With GGA-PBE, we obtain for HfNbO4 (P-4m2, #115) (biaxially strained by +1% in the (001) plane) a unit cell dimension a of 3.614 angstrom, a cell parameter along the c axis of 5.123 angstrom, a theoretical density of 8.323 g/cc, an average distance from each atom to its closest neighbor of 2.062 angstrom, a smallest first-neighbour distance of oxygen of 2.053 angstrom and a largest O–ligand distance in the first coordination shell of 2.071 angstrom. With GGA-PBE, we obtain for Sr2NbTiO6 (P4/mmm) (+1.6% uniaxial strain along [001], other dimensions held) an average distance from each atom to its closest neighbor of 2.160 angstrom, a smallest first-neighbour distance of oxygen of 2.002 angstrom and a largest O–ligand distance in the first coordination shell of 2.039 angstrom.